DFT results

Q: What does HSE06 on r²SCAN geometries give for a Zn atom (bonded to 3 O; to 4 O without the defect; 1.71 Å from the defect) at an O vacancy (charge 0; the missing O was bonded to 1 In and 2 Zn; nearest metals In at 1.7 Å, Zn at 1.7 Å, Zn at 2.9 Å, Ga at 3.1 Å and Ga at 3.3 Å) in InGaZnO₄ in a low-density amorphous state at 5.24 g/cm³ (remark: such values missed their lab check; a learned potential made the glass)?
A: The ⁶⁷Zn quadrupole coupling C_Q (eQV_zz/h) is 19.8 MHz.